r²SCAN+rVV10 gives one Kr atom in a-Al3O3N (at one cell's bottleneck, centred 2 Å from the nearest atom of the undisturbed glass, closest contact Kr to Al 2.44 Å, at the transition state) (remark: a learned potential made the glass; bonds of the glass change; what the saddle joins is unconfirmed; the top is approximate, as no saddle converged) a q_Bader(Kr) of -0.09 e, a maximum displacement d_max of any glass atom of 1.42 Å, a strain energy of the glass network of 2.52 eV and a deformation energy E_def remaining after guest removal of 0.34 eV.
r²SCAN+rVV10 gives one Kr atom in a-La2Si2O7 (at one cell's lowest site, centred 2.25 Å from the nearest atom of the undisturbed glass, closest contact Kr to O 2.88 Å, at rest) (remark: a learned potential made the glass; bonds of the glass change) a q_Bader(Kr) of 0.01 e, a maximum displacement d_max of any glass atom of 1.34 Å, a strain energy of the glass network of 0.49 eV and a deformation energy E_def remaining after guest removal of 0.28 eV.
r²SCAN+rVV10 predicts that one Kr atom in a-Al2SiO5 (at one cell's lowest site, centred 2.55 Å from the nearest atom of the undisturbed glass, closest contact Kr to O 2.76 Å, at rest) (remark: a learned potential made the glass; bonds of the glass change; counted from a lower form of the glass) has a q_Bader(Kr) of 0.00 e, a maximum displacement d_max of any glass atom of 1.53 Å and a strain energy of the glass network of 0.30 eV.